crystal, space group, case, functional, result
Pb5Se4Te, I4/mmm, "(1 1 0)-oriented surface, thickness t = 12.4 Å", HSE06, electron affinity χ 3.33 eV
wurtzstannite copper zinc silicon selenide, -, "Sb at the Cu position (SbCu), 1/8 substitution", r2SCAN, ΔE_sub 2.74 eV
Zr2PtGe2, P4/mbm, "(100) surface, 13.1 Å film", HISS, calculated VBM–CBM gap 0.00 eV
Cu4PdPt5, P2/m, -, HISS, calculated VBM–CBM gap 0.00 eV